DFT results

[HSE06 + SOC] CuPtAsS2 (Cmc2_1): electron mass in the lightest direction = 0.33 m_e, electron mass in the heaviest direction = 0.41 m_e, electron density of states mass = 0.55 m_e, effective density of conduction states at 300 K = 1e+19 per cm³, hole mass = 0.48 m_e, hole mass in the lightest direction = 0.27 m_e
[HSE06 + SOC] Ag2CuSbS4 (I-42m): electron mass in the lightest direction = 0.15 m_e, electron mass in the heaviest direction = 0.22 m_e, electron density of states mass = 0.16 m_e, effective density of conduction states at 300 K = 1.5e+18 per cm³, hole mass = 0.65 m_e, hole mass in the lightest direction = 0.64 m_e
[HSE06 + SOC] Ag3AsSe4 (I-42m): electron mass in the lightest direction = 0.098 m_e, electron mass in the heaviest direction = 0.099 m_e, electron density of states mass = 0.087 m_e, effective density of conduction states at 300 K = 6.5e+17 per cm³, hole mass = 0.80 m_e, hole mass in the lightest direction = 0.70 m_e
[HSE06 + SOC] Cu2HgSnSe3S (Cm): electron mass in the lightest direction = 0.069 m_e, electron mass in the heaviest direction = 0.081 m_e, electron density of states mass = 0.067 m_e, effective density of conduction states at 300 K = 4.4e+17 per cm³, hole mass = 0.77 m_e, hole mass in the lightest direction = 0.51 m_e
[HSE06] 3R-tantalum disulphide: electron mass in the lightest direction = 1.3 m_e, electron mass in the heaviest direction = 7.8 m_e, electron density of states mass = 3.6 m_e, effective density of conduction states at 300 K = 1.7e+20 per cm³, hole mass = 1.7 m_e, hole mass in the lightest direction = 1.3 m_e
[HSE06 + SOC] AgHg2InTe4 (I-42m): electron mass in the lightest direction = 0.035 m_e, electron mass in the heaviest direction = 0.036 m_e, electron density of states mass = 0.029 m_e, effective density of conduction states at 300 K = 1.2e+17 per cm³, hole mass = 0.47 m_e, hole mass in the lightest direction = 0.46 m_e
[HSE06 + SOC] AgCu2SbSe4 (I-42m): electron mass in the lightest direction = 0.056 m_e, electron mass in the heaviest direction = 0.072 m_e, electron density of states mass = 0.054 m_e, effective density of conduction states at 300 K = 3.1e+17 per cm³, hole mass = 0.61 m_e, hole mass in the lightest direction = 0.54 m_e
[HSE06] Ca3Ni2O7 (Cmc2_1): electron mass in the lightest direction = 0.26 m_e, electron mass in the heaviest direction = 18 m_e, electron density of states mass = 0.50 m_e, effective density of conduction states at 300 K = 8.8e+18 per cm³, hole mass = 1.6 m_e, hole mass in the lightest direction = 1.1 m_e
[HSE06] CaCu3V4O12 (R-3): electron mass in the lightest direction = 0.66 m_e, electron mass in the heaviest direction = 1.4 m_e, electron density of states mass = 0.76 m_e, effective density of conduction states at 300 K = 1.7e+19 per cm³, hole mass = 3.7 m_e, hole mass in the lightest direction = 3.5 m_e
[HSE06 + SOC] cobalt arsenide sulfide (Pmn2_1): electron mass in the lightest direction = 0.70 m_e, electron mass in the heaviest direction = 0.96 m_e, electron density of states mass = 0.85 m_e, effective density of conduction states at 300 K = 2e+19 per cm³, hole mass = 0.40 m_e, hole mass in the lightest direction = 0.26 m_e